DFT results

AgCuBa4O8 (Cmmm) by PBEsol => DOS within ~0.4 eV of EF 0.641 states/eV per atom, mixing enthalpy with respect to I4/mmm Ba2CuO4 and I4/mmm Ba2AgO4 0.227 meV per atom
TaMn3Ni12 (P4/mmm), Fe substituting for Ni (site 3 of 5), 8.33% Fe by optB88-vdW => DOS within ~0.4 eV of EF 0.967 states/eV per atom, spin polarization around the Fermi energy 15.50 %, total spin magnetic moment of the cell 14.51 μ_B, largest single-site spin moment (m_max) 3.256 μ_B
Mo2WTi3B4 (Amm2), neutral Mo-on-Ti antisite defect (12-fold site), 30-atom cell by PBEsol => DOS within ~0.4 eV of EF 0.350 states/eV per atom
AuMn4SiC2 (P-6m2) by HSE06 => DOS within ~0.4 eV of EF 0.269 states/eV per atom, spin polarization around the Fermi energy -4.05 %, largest single-site spin moment (m_max) 3.089 μ_B